When an interstitial molybdenum atom in orthorhombic Ta3N5 (each chemical potential set to the energy per atom of the pure element) is calculated with HSE06 (remark: a lower state may be missing; a hybrid suits this metal reservoir poorly; not checked against measurements), the defect formation energy at the valence band maximum (q = 0) is 1.59 eV.
We ran r²SCAN on a free-standing 1.75 nm thick (0001) film of hexagonal MoP [P-6m2, #187] (11 atomic planes thick, phosphorus outermost on each side) and found that its geometry-optimised interlayer separation (layers 1 and 2 from the top) is 1.559 angstrom, its geometry-optimised interlayer separation (layers 2 and 3 from the top) is 1.630 angstrom and its geometry-optimised interlayer separation (layers 3 and 4 from the top) is 1.574 angstrom.
When S substituting for Si at the (211) twin boundary in C11b WSi2 (replacing silicon 2.5 Å from the grain-boundary plane, one solute atom for every 0.85 nm²) is calculated with r²SCAN (remark: not checked against measurements), the E_seg vs. substitutional solute in bulk WSi2 (E_seg < 0: segregation favored) is -0.54 eV.
We ran PBEsol ΔSCF on r2SCAN+rVV10 geometries on an N atom (in NH; bonded to H, and to O and Si of the surface) of reacted NH (turned into H2NO (with OH from the slab, on Si)) on hydroxylated α-quartz SiO2(0001) (9.7 geminal OH/nm²) (0.70 nm⁻² coverage) (remark: not checked against measurements; other products may be lower) and found that its N 1s BE shift from N with 3 bonded H neighbors in NH3 vapor is 0.25 eV.
We ran r2SCAN with semicore states on an In atom (bonded to 5 O at 2.09 to 2.17 Å) in low-density amorphous InGaZnO4 (5.53 g/cm³) (defect-free quenched configuration #3) (remark: such values missed their lab check, which had only other elements; a learned potential made the glass) and found that its ¹¹⁵In C_Q is -177 MHz.
When SbMe3 adsorbed on bare Cu(111) (intact molecule, surface coverage 1.14 nm^-2) is calculated with r2SCAN+rVV10 (remark: this method missed its lab check), the adsorption energy, defined as E(adsorbate/surface) − E(surface) − E(free adsorbate) is -1.54 eV.
We ran B2GP-PLYP-D3(BJ)//ωB97X-D3(BJ) on gaseous Ti(C5Me5)⁻ (triplet, anion of: (pentamethylcyclopentadienyl)titanium) (remark: a ground state's spin is unsure) and found that its electronic spin-state splitting E_quintet − E_triplet is 0.41 eV.
When SiHI adsorbed on Ni/Si-terminated NiSi(010) (axes b < a < c) is calculated with rev-vdW-DF2 (remark: this method missed its lab check), the formation energy w.r.t. SiH4(g) + HI(g) + H2(g) is -2.08 eV.
When gaseous P(OEt)3 (name: triethoxyphosphine) is calculated with binary-encounter-Bethe (BEB) theory on Hartree-Fock orbitals with an ωB97M-V threshold (remark: not checked against measurements), the total ionization cross section at an incident electron energy of 10 eV is 0.172 Å², the total ionization cross section at an incident electron energy of 12 eV is 0.505 Å², the total ionization cross section at an incident electron energy of 15 eV is 1.87 Å², the total ionization cross section at an incident electron energy of 20 eV is 6.27 Å², the total ionization cross section at an incident electron energy of 30 eV is 13.7 Å² and the total ionization cross section at an incident electron energy of 50 eV is 20.6 Å².
When a C atom (bonded to H, 2 C and Ru; one of 4 alike) of intact adsorbed tricarbonyl(1,3-cyclohexadiene)ruthenium on Ru(0001) surface with a 1/4 ML p(2×2) oxygen adlayer in hcp hollow sites (0.99 nm⁻² coverage) is calculated with r2SCAN on r2SCAN+rVV10 geometries, the Bader effective charge of carbon in the ground state is -0.10 e, the final-state partial charge on C from Bader analysis, including the charge of the core hole is -1.16 e, the core-hole-induced increase in the adsorbate's Bader electron count (overestimates CT) is 0.82 and the range of initial-state C 1s core-level shifts among like atoms (max − min) is 0.35 eV.
When Al2O3/GaN(0001) interface with a nearby nitrogen vacancy (6.2 Å into GaN from interface 2, N-face GaN (000-1) / Al2O3, 4-fold Ga coordination) is calculated with HSE06 (remark: one site in one model; this method missed its lab check), the vertical transition level relative to the valence band maximum of GaN, q = +1 → 0 is 3.69 eV, the Franck-Condon shift in the final state of the +1 → 0 charge transition is 0.68 eV, the vertical transition level relative to the valence band maximum of GaN, q = 0 → +1 is 2.18 eV, the Franck-Condon shift in the final state of the 0 → +1 charge transition is 0.83 eV and the mass-weighted distortion ΔQ (+1/0) is 3.3 amu^½ Å.
We ran ωB97M-V//ωB97X-D3(BJ) on the gas-phase ion-pair formation e⁻ + RuCl2(OH) → RuCl(OH)⁺ + Cl⁻ + e⁻ (remark: not checked against measurements; a ground state's spin is unsure) and found that its thermochemical threshold at 0 K is 8.18 eV.